## Li₂MgGeSe₂S₂ in No. 5
r2SCAN results
ρ: 3.058 g/cm^3
average nearest-neighbor distance: 2.352 Å
lattice constant a: 8.170 Å
lattice parameter b: 10.80 Å
lattice parameter c: 5.744 Å
conventional-cell β: 134.5 deg

## BaRuIrAs2 in I-4m2
HSE06 results
average DOS within approximately ±0.2 eV of the Fermi level: 0.333 states/eV per atom

## BaAu₂P₄ in No. 70
TM results
theoretical Eg (direct): 0.719 eV

## K2YO6Br in Fm-3m, on the lattice of K2YO6I
r2SCAN results
remark: doubtful
average high-frequency dielectric constant: 3.941
n∞ (orientational average): 1.985

## LuTaS4 in C2/c, +1.5% uniaxial strain along [001], other dimensions held
HSE12+SOC results
theoretical band-gap energy: 1.5 eV

## MgGdPtGe2 in I-4m2
r2SCAN results
elastic tensor component C13: 72.97 GPa
elastic tensor component C33: 188.3 GPa
elastic tensor component C44: 65.60 GPa
highest spin magnetic moment among all atomic sites: 7.087 μ_B
polycrystalline Poisson's ratio ν (Hill average): 0.269
polycrystalline longitudinal sound velocity: 4.452 km/s

## SnGeSSe in No. 59, under an applied pressure of 0.5 GPa
LDA results
V/N: 22 A^3/atom

## MgGaAl in I4mm
PBEsol results
bulk elastic modulus: 56 GPa

## Ba₃Sr₃SSe₃Te₂ in No. 8
r2SCAN results
remark: doubtful
CBM effective mass: 0.41 mₑ

## Cd₄HgSTe₄ in No. 160
TASK results
CBM effective mass: 0.11 mₑ

## KYIn₂Br₆ in No. 146
HSE06 results
lowest ω_opt(Γ) (< 0 if imaginary): 34.75 1/cm

## Sn2PbSiO8 in C2/m
PET-OMAD-S (machine-learned potential) results
remark: without LO-TO splitting
ω_max(Γ): 751 1/cm